{"compound": "CaLaNi₁₀", "space_group": "P4̄m2, #115", "method": "r2SCAN", "largest local moment [μB]": 1.02, "net magnetization [T]": 0.41, "Fermi-level spin polarization magnitude [%]": 76, "energetic preference for ferromagnetism over the lowest-lying alternative ordering [meV per magnetic atom]": 16}
{"compound": "K3CrO4", "space_group": "C2", "method": "r2SCAN+U", "calculated E_gap [eV]": 0.65}
{"compound": "3R-tantalum carbosulfide", "space_group": "R3̄m, #166", "method": "r2SCAN+D3", "net magnetization [μB per atom]": 0.00}
{"compound": "Mg₅MnNiO₈", "space_group": "Immm, #71", "method": "r2SCAN+rVV10", "calculated minimum direct band gap [eV]": 2.45}